{"compound": "ordered Ta0.5Nb0.5Co3", "space_group": "P4/mmm", "system": "uniaxial strain ∥ [001]: +3%", "method": "PBEsol", "lattice parameter a [Å]": 3.553, "unit cell dimension c [Å]": 7.385, "D_calc [g/cc]": 11.18, "mean nearest-neighbour (NN) spacing [Å]": 2.512, "shortest bond length from Nb to its first coordination sphere [Å]": 2.512, "longest Nb–X distance (X = first-shell neighbor) [Å]": 2.561}